DFT results

## α-cristobalite SiO2(101) slab bearing 4.9 single silanols (≡Si-OH) per square nanometer of surface, band of the Si-O stretch of OH bonded to Si (mixed with the bend of OH bonded to Si; motion of the slab's own bonds; the higher in wavenumber of 2 such; 3 modes per cell) at the reacting site after the step O-H* + HfCp2Me2 → O-Hf(C5H5)2Me* + CH4, 1.6 nm² surface cell
rev-vdW-DF2 results
remark: such values missed their lab check in r2SCAN+rVV10; the product may have lower forms
intensity-weighted average harmonic wavenumber: 960 1/cm